First-principles data

Formula & Symmetry & System & Method & Smallest-magnitude principal value of the ¹⁴N hyperfine tensor [MHz] & ¹⁴N HFC principal value A$_{ii}$ (second largest in magnitude) [MHz] & A(¹⁴N) principal value (largest in magnitude) [MHz] & Core contribution to A$_{iso}$(¹⁴N) [MHz] \\
\hline
wurtzite GaN & P63mc & interstitial F next to interstitial F, charge -1, spin 1/2, about Cs symmetry, nucleus: N with 3 Ga at 1.90 to 1.96 Å, with the most spin & HSE06 hybrid DFT & -7.45 & -7.68 & 112 & -40.8 \\
aluminum nitride & - & N vacancy (VN), charge 0, spin 1/2, about Cs symmetry, nucleus: N with 4 Al at 1.88 to 1.89 Å, 3.74 Å from the atom with the most spin, mean of 2 alike & HSE06 hybrid DFT & 11.6 & 11.7 & 16.3 & -1.19 \\